First-principles data

Formula	Case	Method	Remark	log10 k_fwd (k_fwd in s⁻¹, adsorbed reactant) at 250 °C
amorphous SiO2 with 4.1 OH per nm²	reaction [C2H3O2]* + Ru(PhEt)(Et-chd) → [C2H3O2]Ru(PhEt)* + Et-chd (Ru(PhEt)(Et-chd) = (1-ethyl-1,4-cyclohexadiene)(ethylbenzene)ruthenium) at a full inhibitor layer of acetic acid (bound by AcOH + OH* → C2H3O2* + H2O; 3.4 per nm²), less one molecule per cell,, 1.45 nm² cell, gas at 10 Pa	transition-state theory on rev-vdW-DF2//r2SCAN+rVV10	not checked against measurements; crowded by its periodic images; from a constrained structure, not a true saddle; one patch of a glass that a learned potential made; the products lie above the transition state; the slab has a lower form; with estimated vibrations	-11.6
amorphous Si3N4 surface with 4.3 NH2 nm⁻² and 4.3 NH nm⁻²	reaction NH2* + butanal → N=C4H8* + H2O, 1.16 nm² surface unit cell, gas-phase pressure of 10 Pa	transition-state theory on rev-vdW-DF2//r2SCAN+rVV10	this method missed its lab check on sticking probabilities; its edge-sharing tetrahedra may be unusually reactive; one patch of a glass that a learned potential made; the slab has a lower form; with estimated vibrations	-2.0